Computed values

Within HSE, the N_{O}-N_{O} complex in hafnium(IV) oxide (HfO₂) (Pca2₁, No. 29) (charge -1, spin 1/2, on the O site with 3 Hf at a mean 2.10 Å and the O site with 4 Hf at a mean 2.18 Å, about C1 symmetry, nucleus: Hf with 6 O at 2.04 to 2.27 Å and 1 N at 2.17 Å, 2.17 Å from the atom with the most spin) (remark: this charge is never the stable one; the electron may be partly the host's own; the isotropic part lacks core polarization) is found to have a hafnium-177 hyperfine interaction tensor eigenvalue closest to zero of -22.1 MHz, a ¹⁷⁷Hf HFC principal value A_ii (second largest in magnitude) of -22.8 MHz and a ¹⁷⁷Hf A-tensor eigenvalue of largest magnitude of -23.8 MHz.